Calculated properties

According to RPBE on rescaled rev-vdW-DF2 geometries, H in place of one Si atom 2.7 Å below the Si-terminated IrSi(011) surface (axes b < a < c) (remark: the same calculation in rev-vdW-DF2 missed its lab check on pure metals; reference state: a whole plane shifted sideways, so it may depend on the slab's size) has a segregation energy E_seg with respect to the same type of site at a depth of 4.5 Å (negative if this site is favoured) of 0.05 eV.